Crystal; Space group; Case; Functional; Result
Na2UO4; Pbam; evaluated at temperature T = 300 K; r2SCAN meta-GGA; "median vg (heat carriers, highest-κ direction) 3.6 km/s; median relaxation time τ of the heat carriers in the direction of maximum thermal conductivity 3.8 ps"
ordered WSe0.5S1.5; P-6m2; evaluated at temperature T = 600 K; r²SCAN+rVV10; "median phonon group velocity (heat-carrying modes, minimum-κ direction) 1.3 km/s; median lifetime of the phonons responsible for heat conduction along the hardest heat-flow direction 56 ps"
CsVF4; P2/c; evaluated at temperature T = 300 K; r²SCAN+U; "median vg (heat carriers, highest-κ direction) 1.6 km/s; median relaxation time τ of the heat carriers in the direction of maximum thermal conductivity 0.78 ps"
PbB2O3F2; P31m; evaluated at temperature T = 600 K; r2SCAN meta-GGA; "median phonon group velocity (heat-carrying modes, minimum-κ direction) 2.2 km/s; median lifetime of the phonons responsible for heat conduction along the hardest heat-flow direction 21 ps"
CuMg2O3; C2/m; evaluated at temperature T = 300 K; r2SCAN meta-GGA; "median phonon group velocity (heat-carrying modes, minimum-κ direction) 2.9 km/s; median lifetime of the phonons responsible for heat conduction along the hardest heat-flow direction 11 ps"
Sr2Bi2O2Se3; C2/m; evaluated at temperature T = 300 K; r2SCAN meta-GGA; "median phonon group velocity (heat-carrying modes, minimum-κ direction) 1.1 km/s; median lifetime of the phonons responsible for heat conduction along the hardest heat-flow direction 10 ps"
DySI; Pmmn; evaluated at temperature T = 300 K; r²SCAN+rVV10; "median phonon group velocity (heat-carrying modes, minimum-κ direction) 0.81 km/s; median lifetime of the phonons responsible for heat conduction along the hardest heat-flow direction 13 ps"
MoBr3; P63/mcm; evaluated at temperature T = 600 K; r²SCAN+U+rVV10; "median phonon group velocity (heat-carrying modes, minimum-κ direction) 0.90 km/s; median lifetime of the phonons responsible for heat conduction along the hardest heat-flow direction 3.5 ps"
CaNiPt3O8; R-3m; evaluated at temperature T = 600 K; r²SCAN+U; "median phonon group velocity (heat-carrying modes, minimum-κ direction) 1.4 km/s; median lifetime of the phonons responsible for heat conduction along the hardest heat-flow direction 19 ps"
YI3; R-3; evaluated at temperature T = 300 K; r²SCAN+rVV10; "median phonon group velocity (heat-carrying modes, minimum-κ direction) 0.81 km/s; median lifetime of the phonons responsible for heat conduction along the hardest heat-flow direction 13 ps"
V3S4; P63/m; evaluated at temperature T = 600 K; r2SCAN meta-GGA; "median phonon group velocity (heat-carrying modes, minimum-κ direction) 2.3 km/s; median lifetime of the phonons responsible for heat conduction along the hardest heat-flow direction 6.7 ps"
AgAuS2; C2/m; evaluated at temperature T = 300 K; r²SCAN+rVV10; "median phonon group velocity (heat-carrying modes, minimum-κ direction) 0.85 km/s; median lifetime of the phonons responsible for heat conduction along the hardest heat-flow direction 10 ps"
TmBi2O4Br; P4/mmm; at 300 K; r2SCAN meta-GGA; "median phonon group velocity (heat-carrying modes, minimum-κ direction) 1.2 km/s; median lifetime of the phonons responsible for heat conduction along the hardest heat-flow direction 35 ps"
NaSmS2; R-3m; evaluated at temperature T = 300 K; r2SCAN meta-GGA; "median phonon group velocity (heat-carrying modes, minimum-κ direction) 1.9 km/s; median lifetime of the phonons responsible for heat conduction along the hardest heat-flow direction 25 ps"
Ca2BrClF2; P4mm; at 300 K; r²SCAN+rVV10; "median phonon group velocity (heat-carrying modes, minimum-κ direction) 1.6 km/s; median lifetime of the phonons responsible for heat conduction along the hardest heat-flow direction 4.4 ps"
Sr2Bi2Te5; P-3m1; evaluated at temperature T = 300 K; r²SCAN+rVV10; "median vg (heat carriers, highest-κ direction) 1.0 km/s; median relaxation time τ of the heat carriers in the direction of maximum thermal conductivity 13 ps"
Ga5As3S3; Pmm2; evaluated at temperature T = 300 K; r2SCAN meta-GGA; "median vg (heat carriers, highest-κ direction) 2.0 km/s; median relaxation time τ of the heat carriers in the direction of maximum thermal conductivity 42 ps"
YVSe4; P-1; evaluated at temperature T = 300 K; r²SCAN+rVV10; "median vg (heat carriers, highest-κ direction) 1.3 km/s; median relaxation time τ of the heat carriers in the direction of maximum thermal conductivity 20 ps"
SnF4; I4/mmm; at 300 K; r²SCAN+rVV10; "median vg (heat carriers, highest-κ direction) 3.8 km/s; median relaxation time τ of the heat carriers in the direction of maximum thermal conductivity 2.3 ps"
BaMg2V2O8; R-3; evaluated at temperature T = 300 K; r2SCAN meta-GGA; "median vg (heat carriers, highest-κ direction) 2.1 km/s; median relaxation time τ of the heat carriers in the direction of maximum thermal conductivity 2.5 ps"
RbCrV2O7; P2/c; evaluated at temperature T = 300 K; r²SCAN+U; "median phonon group velocity (heat-carrying modes, minimum-κ direction) 1.4 km/s; median lifetime of the phonons responsible for heat conduction along the hardest heat-flow direction 16 ps"
InAlSeS2; Cmc21; evaluated at temperature T = 300 K; r²SCAN+rVV10; "median vg (heat carriers, highest-κ direction) 1.8 km/s; median relaxation time τ of the heat carriers in the direction of maximum thermal conductivity 16 ps"
NiSO4; P21/m; at 600 K; r²SCAN+U+rVV10; "median vg (heat carriers, highest-κ direction) 2.7 km/s; median relaxation time τ of the heat carriers in the direction of maximum thermal conductivity 2.6 ps"
ScSbSe3; R3m; evaluated at temperature T = 300 K; r²SCAN+rVV10; "median vg (heat carriers, highest-κ direction) 1.6 km/s; median relaxation time τ of the heat carriers in the direction of maximum thermal conductivity 12 ps"